[r²SCAN+rVV10] a-InGaZnO4, reaction Ga-O + NH3 → Ga-NH2 + H-O of one molecule with one Ga-O bond, at the transition state, for one typical 1.84 Å Ga–O bond, with the attacked Ga bonded to 4 O and the leaving O to 2 Ga and 1 Zn at 115° and 122° to the bond (remark: a learned potential made the glass; other bonds change too; the attacked bond doesn't fully break): net Bader charge of the gallium atom under attack = 1.91 e, leaving O Bader charge = -1.30 e, Bader charge of the nitrogen from the molecule = -1.38 e, Bader effective charge of the H atom that undergoes transfer = 0.57 e